Formula	Space group	Method	Energy required to release Te as the elemental solid [eV per Te atom]	First-step mass loss due to Te release [%]
rucklidgeite (PbBi2Te4)	R-3m	r²SCAN+rVV10	0.44	16.9